Computed values

1. non-crystalline HfO2 with 6.7 surface OH groups per square nanometer, HfCl4 adsorbed on a full inhibitor layer of 1,2-ethanedithiol (bound by ethanedithiol + OH* → C2H5S2* + H2O; 3.3 per nm²), 1.19 nm² cell: transition-state theory on rev-vdW-DF2//r2SCAN+rVV10 (remark: not checked against measurements; one patch of a glass that a learned potential made; with estimated vibrations) Ea(molecular desorption, 250 °C) in the Arrhenius rate law 0.98 eV, 150 °C rate constant for desorption as the intact molecule, as log10(k/s⁻¹) 6.5, 250 °C rate constant for desorption as the intact molecule, as log10(k/s⁻¹) 8.8, 350 °C rate constant for desorption as the intact molecule, as log10(k/s⁻¹) 10.3
2. clean W(110) surface, Mo(C6H6)2 adsorbed on a full inhibitor layer of butanethiol (bound by BuSH → C4H9S* + ½ H2; 6.1 per nm²), 1.48 nm² cell: transition-state theory on optB88-vdW//r2SCAN+rVV10 (remark: not checked against measurements; a structure isn't fully relaxed; with estimated vibrations) Ea(molecular desorption, 250 °C) in the Arrhenius rate law 0.64 eV, 150 °C rate constant for desorption as the intact molecule, as log10(k/s⁻¹) 8.8, 250 °C rate constant for desorption as the intact molecule, as log10(k/s⁻¹) 10.3, 350 °C rate constant for desorption as the intact molecule, as log10(k/s⁻¹) 11.3